Calculated properties

Crystal; Symmetry; System; observed; Method; Computed E_g [eV]
tetragonal ordered Hf₀.₅Ti₀.₅O₂; I4₁/amd, #141; lattice parameters set to HfZrO₄ values; Hf0.5Ti0.5O2 (orthorhombic, Pbcn): optical gap 3.42 eV (film, annealed, indirect allowed transition, XPS Hf:Ti 0.38:0.62, optical absorption); DFT-PBE; 1.30